DFT results

r²SCAN+rVV10 run on In adatom on freestanding monolayer 1T-PtSe2 (remark: not checked against measurements) finished: E_form of the neutral state, In-rich limit (μ_In = bulk In) = 0.87 eV
r²SCAN+rVV10 run on clean Ge(001)-2×1 whose outermost atomic layer is Si, reaction AsH3(g) → AsH2* + H* (dissociative adsorption) at the two atoms of one dimer (bare Si and bare Si), 2.56 nm² surface cell finished: ΔE_ZPE of the intrinsic activation barrier (adsorbed state → TS) = -0.09 eV, zero-point correction to E_TS, with the separated reactants as the zero of energy = -0.02 eV, ZPE(adsorbed state before reaction) − ZPE(separated reactants) = 0.07 eV, ΔZPE of reaction (separated reactants → product) = 0.07 eV
r²SCAN on HSE06 geometries run on α-quartz GeO2 in P3121, vacancy of O next to a vacancy of O, charge -1, spin 1/2, about C2 symmetry, nucleus: Ge with 3 O at 1.80 to 1.82 Å, 2.74 Å from the atom with the most spin, mean of 2 alike finished: nuclear quadrupole coupling constant C_Q of ⁷³Ge = 47.2 MHz, net spin within the atom's Voronoi cell = 0.192 electrons
r²SCAN run on Si-segregated Ru(0001)/α-quartz SiO2(0001) coincidence interface, O-terminated, one solute per 0.82 nm² of interface, lattice-matched at 13:4 surface cells with a 13.9° twist, mismatch strain of -0.9% and -0.9% taken up by SiO2 (remark: not checked against measurements; an idealized interface, with no sites tried inside the SiO2; a lower, rearranged form isn't counted; the fracture surfaces are metastable; the bare oxygen-rich face may have a lower form) finished: free-surface segregation energy of a solute from a substitutional site in bulk Ru to the Ru fracture surface (negative if bound) = -1.16 eV
HSE06-D3//r²SCAN+rVV10 run on SO2 on hydroxylated anatase TiO2(001) with 4.7 terminal OH per nm², non-dissociative adsorption, θ = 0.78 nm⁻² (remark: not checked against measurements; the real surface's reconstruction is left out) finished: energy of adsorption, negative when adsorption is favorable = -0.55 eV
RPBE//r²SCAN+rVV10 run on clean silicon (111) surface with a 2×2 array of adatoms, neutral Al atom on Si's site, 1.54 nm² surface cell (remark: r2SCAN+rVV10 missed its lab check; the reference has a trapped carrier, so it depends on that one's depth) finished: segregation energy from the sixth atomic layer to an adatom's place (negative if favourable) = -1.12 eV, segregation energy from the sixth atomic layer to the top atomic layer (a site that bears an adatom) (negative if favourable) = -0.71 eV, segregation energy from the sixth atomic layer to the top atomic layer (a threefold site) (negative if favourable) = -0.53 eV, 6th-to-2nd-layer segregation energy, negative when segregation is favoured = -0.46 eV, ΔE_seg from layer 6 to layer 3, negative when the atom prefers layer 3 = -0.31 eV
ωB97M-V/SMD//B3LYP-D4 run on the aqueous cleavage of the Si-O bond of Si(OH)3-OSn(OH)3 (a cluster model of a silicate of Sn) by water, 3 further explicit waters, in pure water, associative path (remark: this method missed its lab check; the metal has fewer neighbors than in many solids, so may react far more easily than its film; the metal may hold too few waters; forms with a further bridge, which can be much lower, were left out) finished: Gibbs free energy barrier at 25 °C (largest rise from the reactants or any preceding minimum) = 64.9 kJ/mol, base-10 logarithm of the per-bond Eyring rate (s⁻¹) in neat water at 25 °C = 1.4
r²SCAN+rVV10 run on clean (2×1)-reconstructed Si0.25Ge0.75(001), reaction SiH3CH3(g) → SiH2CH3* + H* (dissociative adsorption) at the two atoms of one dimer (bare Si and bare Si), 2.51 nm² surface cell (remark: not checked against measurements; one random arrangement of the alloy) finished: E_ads before reaction (negative = bound) = -0.54 eV, energy of reaction, from isolated reactants to product = -2.28 eV